Simulation summary

PBEsol gives Sn$_2$GeC [P-4m2] an average volume per atom of 21.6 A^3/atom.
PBEsol predicts that Ni$_3$Al$_4$(001) surface [C2/m] (4.5 Å film) has an average nearest-neighbor distance ⟨d$_{NN}$⟩ of 2.375 Å, a slab thickness between the outermost nuclei of 2.861 Å and a separation of the closest pair of atoms of 2.367 Å.
WC predicts that AgCu$_2$Sn(010) surface [P2$_1$/m] (8.9 Å film) has a near-Fermi-level density of states (DOS, window half-width ≈ 0.2 eV) of 0.293 states/eV per atom.
WC predicts that KO$_3$Br(11-20) surface [R3m] (11.8 Å film) has a valence band maximum below the vacuum level of 6.52 eV.